DFT results

formula; space group; case; functional; remark; energy of substitution [eV]
BaTiO3; Amm2, No. 38; silver-for-titanium substitution (Ag_Ti), 1 in 8; SCAN+rVV10; doubtful: it includes the strain energy of another functional's geometry; 11.31
RbCl; R3m, No. 160; bromine-for-chlorine substitution (Br_Cl) (site 2 of 2), 1 in 14; DFT (LDA); doubtful: it includes the strain energy of another functional's geometry; 0.30
Sc4PdNi2Cu; R-3m; Cd substituting for Pd, 1 in 4; AM05; doubtful: it includes the strain energy of another functional's geometry; 1.54
4Ha-TaSe2; -; arsenic-for-selenium substitution (As_Se) (site 3 of 4), 1 in 24; rVV10; -; 1.45
BaPd4B; Pnma; Ag substituting for Pd (11-fold site), 1 in 16; MS-B86bl; doubtful: it includes the strain energy of another functional's geometry; 0.53
MgTi2Nb; P4/mmm, No. 123; zirconium-for-titanium substitution (Zr_Ti), 1 in 16; DFT-HSE06; doubtful: it includes the strain energy of another functional's geometry; 0.04
La2Fe2Al2C; C2/m, No. 12; potassium-for-lanthanum substitution (K_La), 1 in 8; DFT-r2SCAN; -; 3.02
HfS3; P2_1/m, No. 11; cobalt-for-sulfur substitution (Co_S) (site 1 of 3), 1 in 24; r2SCAN+D3(BJ); -; 1.83
full-Heusler Co2FeSi; -; niobium-for-iron substitution (Nb_Fe), 1 in 8; DFT-r2SCAN; -; 0.55
In2Ga6As5Sb3; P3m1, No. 156; germanium-for-antimony substitution (Ge_Sb) (next to 1 Ga and 3 In), 1 in 9; r2SCAN+D3(BJ)-ATM; -; 0.09
4H-NbSe2; -; zirconium-for-niobium substitution (Zr_Nb) (site 3 of 3), 1 in 12; BEEF-vdW; doubtful: it includes the strain energy of another functional's geometry; -0.75
Ga2AlSb3; P31m, No. 157; lead-for-aluminum substitution (Pb_Al), 1 in 6; DFT-HSE06; doubtful; 1.60
Au2ZnGa2; P6_3/mmc, No. 194; silver-for-gold substitution (Ag_Au), 1 in 12; DFT-PBEsol; -; 0.69
Ag3PSe4; I-42m, No. 121; zinc-for-silver substitution (Zn_Ag) (site 1 of 2), 1 in 12; DFT-r2SCAN; -; -0.05
Ti3Ni4; R-3, No. 148; sodium-for-nickel substitution (Na_Ni) (14-fold site), 1 in 16; AM05; doubtful: it includes the strain energy of another functional's geometry; 3.15
CsRbZn2P2; P-3m1, No. 164; potassium-for-cesium substitution (K_Cs), 1 in 4; DFT (LDA); -; 0.20
BeCd4Te5; Cm; Sb substituting for Te (next to 1 Be), 1 in 15; DFT-r2SCAN; -; 1.75
Cd2GeAs4; Pnma, No. 62; manganese-for-arsenic substitution (Mn_As) (4-fold site), 1 in 16; DFT-r2SCAN; doubtful; 2.02
Sc3NiAu2; P4/mmm, No. 123; copper-for-nickel substitution (Cu_Ni), 1 in 4; r2SCAN+rVV10; -; 0.37
AgZn7Ga4; P-3m1, No. 164; lithium-for-silver substitution (Li_Ag), 1 in 4; r2SCAN+SOC; -; -0.42
Mg2Zn6S7Se; Pm, No. 6; arsenic-for-sulfur substitution (As_S) (site 1 of 7), 1 in 14; DFT-r2SCAN; -; 2.69
GeI2; P6_3mc, No. 186; lead-for-germanium substitution (Pb_Ge), 1 in 8; DFT (LDA); doubtful: it includes the strain energy of another functional's geometry; -0.64
Mg2Sc3Cu; P4/mmm, No. 123; lead-for-magnesium substitution (Pb_Mg), 1 in 8; MS0; doubtful: it includes the strain energy of another functional's geometry; -1.41
GeC; P3m1, No. 156; aluminum-for-germanium substitution (Al_Ge) (site 5 of 5), 1 in 15; DFT (LDA); doubtful: it includes the strain energy of another functional's geometry; 0.12